First-principles data

low-density amorphous InGaZnO4 (5.53 g/cm³), O atom (bonded to 1 In, 1 Ga and 1 Zn; to 1 In, 1 Ga and 2 Zn without the defect; 2.54 Å from the defect) at an O vacancy holding one H (charge +1; as H on metal; the missing O was bonded to 2 In and 1 Ga; nearest metals In at 2.0 Å, In at 2.2 Å, Ga at 2.9 Å, Ga at 3.1 Å and Zn at 3.2 Å)
functional: LAK on r2SCAN geometries
remark: such values missed their lab check; a learned potential made the glass
C_Q (e²qQ/h) of ¹⁷O: 4.73 MHz